Task: estimate the HSE06 result for AlAgCu4 [#216].
Answer: bulk modulus 111 GPa